DFT results

We ran r2SCAN with the RPA's correction on a neutral vacant O site in monoclinic CuNaO2 (C2/m, #12) and found that its energy of a vacancy of O with the RPA's correction is 2.19 eV. When a neutral vacant O site in rhombohedral AlScMgO4 (R3m, #160) is calculated with r2SCAN with the RPA's correction, the energy of a vacancy of O with the RPA's correction is 6.88 eV. When a neutral vacant O site in layered perovskite RuSr2O4 is calculated with r2SCAN with the RPA's correction, the energy of a vacancy of O with the RPA's correction is 3.72 eV. We ran r2SCAN with the RPA's correction on a neutral vacant O site in trigonal GaSiO3 (P-31m, #162) and found that its energy of a vacancy of O with the RPA's correction is 6.18 eV. We ran r2SCAN with the RPA's correction on a neutral vacant O site in cubic Pd3CaO4 (Pm-3n, #223) and found that its energy of a vacancy of O with the RPA's correction is 3.40 eV. When a neutral vacant O site in cubic perovskite RuSrO3 is calculated with r2SCAN with the RPA's correction, the energy of a vacancy of O with the RPA's correction is 3.00 eV. We ran r2SCAN with the RPA's correction on a neutral vacant O site in tetragonal GaSc2LiO (P4/mmm, #123) and found that its energy of a vacancy of O with the RPA's correction is 6.93 eV.